First-principles data

o-Hf0.5Zr0.5O2(100)/a-SiO2 heterostructure, Zr atom (bonded to 1 H at 1.99 Å and 7 O at 2.07 to 2.44 Å; bonded to the added H; 3.6 Å into the orthorhombic Hf0.5Zr0.5O2 from the interface) at interstitial H (charge -1; 3.4 Å into the orthorhombic Hf0.5Zr0.5O2 from the interface) in a stack
functional: PBEsol ΔSCF on HSE06 geometries
remark: atoms' shifts narrowly missed their lab check; one small model of the interface; the alloy is an ordered stand-in
core-level Zr 3d binding-energy shift (relative to the mean line inside the orthorhombic Hf0.5Zr0.5O2 without the defect): -0.65 eV
initial-state part of the Zr 3d shift (relative to the mean line inside the orthorhombic Hf0.5Zr0.5O2 without the defect): -0.55 eV
final-state part of the Zr 3d CLS vs. the mean line in the interior of defect-free o-Hf0.5Zr0.5O2: -0.10 eV

monoclinic ZrO2 in P21/c, Hg on Zr's site, charge -2, atom: Zr with 7 O at 1.96 to 2.33 Å, 3.9 Å from the defect
functional: r2SCAN ΔSCF
remark: such values missed their lab check, which had only other elements
Zr 3d BE shift vs. pristine crystal: -0.55 eV
Zr 3d initial-state CLS vs. defect-free bulk: -0.53 eV
final-state contribution to the Zr 3d core-level shift relative to the perfect crystal: -0.02 eV